Calculated properties

[HSE06] CaInGaF6 in #149, neutral H_i center, 27-atom cell, from the pure elements: E_f = 2.04 eV
[PBEsol] IrGe2 in #225, neutral V_Ge center, 24-atom cell, Ge-rich: E_f = 1.77 eV
[LDA] KH3O2 in P21/c, neutral H vacancy (site 1 of 3), 24-atom cell, from the pure elements (remark: doubtful: it includes the strain energy of another functional's geometry): E_f = 3.48 eV
[PBEsol] Ru2RhAl3 in #164, neutral V_Ru center, 36-atom cell, from the pure elements: E_f = 1.43 eV
[HSE06] Y2Au2In in #127, neutral Y_i center, 30-atom cell, from the pure elements (remark: doubtful: it includes the strain energy of another functional's geometry): E_f = 1.27 eV
[SOGGA] Ba2YbTaO6 in I4/mmm, neutral Ba vacancy, 30-atom cell, from the pure elements (remark: doubtful: it includes the strain energy of another functional's geometry): E_f = 8.85 eV
[rVV10] BiSb2GaTe6 in #8, neutral V_Sb center (site 2 of 2), 30-atom cell, from the pure elements: E_f = 1.49 eV
[r2SCAN+SOC] WMo3N2 in P-4m2, neutral Mo-on-W antisite, 24-atom cell, from the pure elements (remark: doubtful: it includes the strain energy of another functional's geometry): E_f = -0.44 eV
[PET-MAD-S 1.6 (machine-learned potential)] Zr2WMoS8 in #25, neutral V_S center (next to 2 Mo and 1 Zr), 24-atom cell, from the pure elements (remark: doubtful: it includes the strain energy of another functional's geometry): E_f = 2.83 eV
[r2SCAN] La4Sn3 in #220, neutral V_La center, 28-atom cell, Sn-rich: E_f = 1.76 eV
[SevenNet-0 (machine-learned potential)] CdInGaO4 in Cm, neutral In vacancy (6-fold site), 28-atom cell, from the pure elements: E_f = 7.50 eV
[r2SCAN+SOC] La2Pd5Ge2 in P4/mmm, neutral Ge-on-Pd antisite (14-fold site), 36-atom cell, from the pure elements (remark: doubtful: it includes the strain energy of another functional's geometry): E_f = 0.79 eV
[PBEsol] Ba6RhPd2Au in #146, neutral N_i center, 30-atom cell, from the pure elements: E_f = -0.58 eV
[r2SCAN] SrNi3Si2 in #194, neutral B_i center, 36-atom cell, from the pure elements (remark: doubtful): E_f = 1.64 eV
[SevenNet-0 (machine-learned potential)] HfAsO4F in C2/m, neutral F vacancy, 28-atom cell, from the pure elements (remark: doubtful): E_f = 3.37 eV
[PBEsol] WMn2Si in #123, neutral V_W center, 32-atom cell, from the pure elements: E_f = 2.77 eV
[PBEsol] MgCd2HgTe4 in #6, neutral V_Te center (next to 3 Cd and 1 Mg), 32-atom cell, from the pure elements: E_f = 2.75 eV
[rSCAN] HfPtGe in #62, neutral V_Ge center, 24-atom cell, from the pure elements (remark: doubtful: it includes the strain energy of another functional's geometry): E_f = 2.11 eV
[PBEsol] Y3CoAl3Si2 in #157, neutral Co_Si center, 27-atom cell, from the pure elements: E_f = 1.49 eV
[HSE06] Hf2Pd2Cu2InGa in P-4m2, neutral Hf vacancy (14-fold site), 32-atom cell, from the pure elements (remark: doubtful: it includes the strain energy of another functional's geometry): E_f = 1.42 eV
[vdW-DF2] VCo3Si5 in #119, neutral vanadium-on-cobalt antisite defect (next to 8 Si), 36-atom cell, from the pure elements (remark: doubtful: it includes the strain energy of another functional's geometry): E_f = 2.90 eV
[MS1] Pd7In3 in #12, neutral V_Pd center (site 2 of 4), 30-atom cell, Pd-rich (remark: doubtful: it includes the strain energy of another functional's geometry): E_f = 1.13 eV
[HSE06] Sn12GeSiO16 in #156, neutral V_Sn center (site 1 of 4), 30-atom cell, from the pure elements (remark: doubtful: it includes the strain energy of another functional's geometry): E_f = 3.80 eV
[LDA] Ca3Y3AgS8 in #166, neutral Ag_Y center, 30-atom cell, from the pure elements (remark: doubtful: it includes the strain energy of another functional's geometry): E_f = 5.15 eV
[r2SCAN] In2Ga2P3As in #6, neutral In_Ga center (site 2 of 4), 32-atom cell, from the pure elements: E_f = 0.26 eV
[OFR2] Sc3Pt2Au in #123, neutral Sc_Pt center, 24-atom cell, from the pure elements (remark: doubtful: it includes the strain energy of another functional's geometry): E_f = 2.60 eV
[r2SCAN] IrPt in P4/nmm, neutral Pt vacancy, 32-atom cell, Pt-rich: E_f = 1.16 eV
[HSE06] MgPd6Zn5 in #65, neutral Mg_Zn center (site 3 of 3), 36-atom cell, from the pure elements (remark: doubtful: it includes the strain energy of another functional's geometry): E_f = -0.28 eV
[r2SCAN+D3(BJ)-ATM] BiSb5Se2Te7 in #156, neutral Te_Sb center (site 4 of 5), 45-atom cell, from the pure elements (remark: doubtful: it includes the strain energy of another functional's geometry): E_f = 1.21 eV
[HSE06] Ir6CoGa5 in #71, neutral V_Ga center (site 2 of 3), 24-atom cell, from the pure elements (remark: doubtful: it includes the strain energy of another functional's geometry): E_f = 2.27 eV
[PET-OMAD-S (machine-learned potential)] AgAl2Te4 in P-42m, neutral Te interstitial, 28-atom cell, from the pure elements: E_f = 0.64 eV
[PBEsol] Zr2Ta3C5 in #139, neutral V_C center (next to 6 Ta), 50-atom cell, from the pure elements: E_f = 0.47 eV